Computed values

With DFT (PBE), we obtain for rhombohedral PdCuSi3Ge (space group #160) a ρ of 5.537 g/cm³, a ⟨d_NN⟩ of 2.456 Å, a cell parameter a of 4.168 Å, a unit-cell parameter c of 19.54 Å, a mean Si–neighbor distance (4 nearest neighbors) of 2.508 Å and a mean Ge–neighbor distance (4 nearest neighbors) of 2.548 Å.
With DFT (PBE), we obtain for a monoclinic Li2VO3(010) slab (space group #9) (8.5 Å slab) a net spin moment of 0.17 μB per atom.